Compound & Space group & Method & Result \\
\hline
ordered BeSe$_{0.75}$S$_{0.25}$ & I4mm & HSE06+D3 & highest Γ-point phonon frequency of the simulation cell 664.1 cm⁻¹; alloy formation enthalpy from the P4/nmm parent compounds BeSe and BeS 3.254 meV per atom \\
ordered Ca$_{2}$Al$_{0.5}$Ga$_{1.5}$O$_{5}$ & Fmm2 & HSE06 & highest Γ-point phonon frequency of the simulation cell 796.9 cm⁻¹; alloy formation enthalpy from the Fmmm parent compounds Ca$_{2}$Al$_{2}$O$_{5}$ and Ca$_{2}$Ga$_{2}$O$_{5}$ 6.541 meV per atom \\